DFT results

1. rhombohedral Ba2LaTaO6 (barium lanthanum tantalum oxide) (space group R-3, no. 148): MACE-MPA-0 (machine-learned potential) E_form -3.25 eV atom⁻¹
2. BePbPSb (space group Cc): SCAN density of states N(E) averaged over approximately EF ± 0.2 eV 0.089 states/eV per atom
3. ScPt2Ga (space group Cmcm): r²SCAN theoretical density 12.66 g/cc, average nearest-neighbor distance 2.619 Å, cell parameter a 3.444 Å, cell parameter along the b axis 10.66 Å, c lattice constant 7.211 Å, mean bond length between the Ga site and its 9 nearest neighbours 2.693 Å
4. trigonal InGeP (space group P3m1, no. 156), under biaxial strain of +1.5% in the (0001) plane: PET-OMat-S (machine-learned potential) atomic volume 26.3 Å³ per atom